First-principles data

Task: estimate the WC result for gamma-magnesium dihydride in Pbcn.
Answer: energy difference ΔE vs. the rutile-type polymorph -3.88 meV per atom